Simulation summary

Crystal & System & Theory & Remark & Thermodynamic threshold energy at 0 K [eV] \\
\hline
the gas-phase dissociative electron attachment e⁻ + BCl3(NHMe2) → BCl2(NHMe2)⁻ (as loosely held pieces) + Cl & - & PBE0-D3(BJ)//ωB97X-D3(BJ) & not checked against measurements & 4.77 \\
gas-phase electron-impact dissociative ionization e + AsH$_2$(NCO) → AsH$_2$⁺ + NCO + 2e & - & PBE0-D3(BJ)//ωB97X-D3(BJ) & not checked against measurements & 12.66 \\
electron-impact dissociative attachment of SnCl$_3$(OAc) gas forming SnCl$_2$(OAc) and Cl⁻ & - & B2GP-PLYP-D3(BJ)//ωB97X-D3(BJ) & not checked against measurements & -0.04 \\
gas-phase ion-pair formation e⁻ + Al(tBu) → Al⁺ + tBu⁻ + e⁻ & - & ωB97M-V//ωB97X-D3(BJ) & not checked against measurements & 8.31 \\
gas-phase ion-pair dissociation e⁻ + CrO$_2$Br$_2$ → CrO$_2$Br⁺ + Br⁻ + e⁻ & - & ωB97M-V//ωB97X-D3(BJ) & not checked against measurements; a ground state's spin is unsure & 9.47 \\
gas-phase dissociative electron attachment e⁻ + C6H5Cl → C6H4Cl⁻ (SMILES Clc1[c]cccc1) + H & parent molecule: chlorobenzene & PBE0-D3(BJ)//ωB97X-D3(BJ) & not checked against measurements & 3.16 \\
dissociative (e,2e) reaction of gas-phase CHF$_2$Cl leading to neutral CHF$_2$ and the Cl⁺ ion & - & B2GP-PLYP-D3(BJ)//ωB97X-D3(BJ) & this method's mean absolute error is over its lab check's limit & 16.42 \\
gas-phase dissociative ionization e⁻ + Hf(OMe)4(PH3) → Hf(OMe)4 + PH3⁺ + 2 e⁻ & - & ωB97M-V//ωB97X-D3(BJ) & not checked against measurements & 9.93 \\
gas-phase dissociative ionization e⁻ + GaMe3(C2H4) → GaMe2(C2H4) + CH3⁺ + 2 e⁻ & - & ωB97M-V//ωB97X-D3(BJ) & not checked against measurements & 12.50 \\
gas-phase dissociative electron attachment e⁻ + Al(tBu) → Al⁻ + tBu & - & CCSD(T)//ωB97X-D3(BJ) & not checked against measurements & 2.07 \\
gas-phase dissociative ionization e⁻ + WOCl4(NCMe) → WOCl3(NCMe)⁺ + Cl + 2 e⁻ & NCMe: acetonitrile & r2SCAN-D4//ωB97X-D3(BJ) & not checked against measurements & 10.01 \\
gas-phase dissociative electron attachment e⁻ + nPrOH → CH2CH2OH + CH3⁻ & parent molecule: 1-propanol & r2SCAN-D4//ωB97X-D3(BJ) & not checked against measurements & 3.54 \\
reaction CuCl(CO)(g) + e⁻ → CuCl⁻(g) + CO⁺(g) + e⁻ & - & r2SCAN-D4//ωB97X-D3(BJ) & not checked against measurements & 14.53 \\
gas-phase reaction e + MoO(OH) → OH⁺ + MoO + 2e & - & r2SCAN-D4//ωB97X-D3(BJ) & not checked against measurements & 17.88 \\
gas-phase ion-pair formation e⁻ + AlH(OtBu) → Al(OtBu)⁺ + H⁻ + e⁻ & - & PBE0-D3(BJ)//ωB97X-D3(BJ) & not checked against measurements & 9.30 \\
gas-phase dissociative electron attachment e⁻ + Ta(NtBu)(NEt2)3 → Ta(NtBu)(NEt2)2⁻ + NEt2 & - & ωB97M-V//ωB97X-D3(BJ) & not checked against measurements & 3.48 \\
the gas-phase dissociative ionization e⁻ + Ga(OH)3 → Ga(OH)2⁺ + OH + 2 e⁻ & - & B2GP-PLYP-D3(BJ)//ωB97X-D3(BJ) & not checked against measurements & 12.09 \\
gas-phase dissociative ionization e⁻ + BBr3(OMe2) → BBr3 + Me2O⁺ + 2 e⁻ & - & ωB97M-V//ωB97X-D3(BJ) & not checked against measurements & 10.34 \\
gas-phase dissociative ionization e⁻ + BMe2(NSi2H6) → BMe2⁺ + NSi2H6 + 2 e⁻ & - & CCSD(T)//ωB97X-D3(BJ) & not checked against measurements & 11.90 \\
gas-phase dissociative ionization e⁻ + Mo(NtBu)2Br → Mo(NtBu)2 + Br⁺ + 2 e⁻ & - & B2GP-PLYP-D3(BJ)//ωB97X-D3(BJ) & not checked against measurements; spin-contaminated; a ground state's spin is unsure & 15.94 \\
the gas-phase dissociative electron attachment e⁻ + MoOCl3 → MoCl3 + O⁻ & - & B2GP-PLYP-D3(BJ)//ωB97X-D3(BJ) & not checked against measurements & 4.97 \\
gas-phase ion-pair formation e⁻ + 1-C4F8 → CF3CF2CFCF⁺ (rearranged) + F⁻ + e⁻ & parent molecule: octafluoro-1-butene & B2GP-PLYP-D3(BJ)//ωB97X-D3(BJ) & not checked against measurements & 9.47 \\
gas-phase ion-pair formation e⁻ + (CF3)2C=CH2 → CF3CCH2⁻ + CF3⁺ + e⁻ & parent molecule: hexafluoroisobutene & r2SCAN-D4//ωB97X-D3(BJ) & not checked against measurements & 11.56 \\
the gas-phase dissociative ionization e⁻ + SiH2 → SiH + H⁺ + 2 e⁻ & - & CCSD(T)//ωB97X-D3(BJ) & not checked against measurements & 16.84 \\
gas-phase ion-pair formation e⁻ + GaMe2(CH2tBu) → GaMe2⁻ + CH2tBu⁺ (rearranged) + e⁻ & - & ωB97M-V//ωB97X-D3(BJ) & not checked against measurements & 8.52 \\
gas-phase dissociative ionization e⁻ + BH2(OtBu) → BH2⁺ + OtBu + 2 e⁻ & - & r2SCAN-D4//ωB97X-D3(BJ) & not checked against measurements & 14.26 \\
gas-phase dissociative electron attachment e⁻ + GeH2(iPr) → GeH(iPr) + H⁻ & - & ωB97M-V//ωB97X-D3(BJ) & not checked against measurements & 1.58 \\
gas-phase dissociative electron attachment e⁻ + SH(NEt2) → SH + NEt2⁻ & - & PBE0-D3(BJ)//ωB97X-D3(BJ) & not checked against measurements & 1.83 \\
gas-phase DEA reaction CF$_3$O + e⁻ → COF$_2$⁻ + F & parent molecule: trifluoromethoxy radical & PBE0-D3(BJ)//ωB97X-D3(BJ) & not checked against measurements & 1.05 \\
dissociative (e,2e) reaction of gas-phase WF$_3$Cl$_3$ leading to neutral WF$_3$Cl$_2$ and the Cl⁺ ion & - & PBE0-D3(BJ)//ωB97X-D3(BJ) & not checked against measurements & 15.66 \\
gas-phase ion-pair process e⁻ + RuCl(OH) → RuCl⁺ + OH⁻ + e⁻ & - & B2GP-PLYP-D3(BJ)//ωB97X-D3(BJ) & not checked against measurements & 10.22 \\
the gas-phase dissociative electron attachment e⁻ + LaBr3 → LaBr2⁻ + Br & - & r2SCAN-D4//ωB97X-D3(BJ) & not checked against measurements & 3.36 \\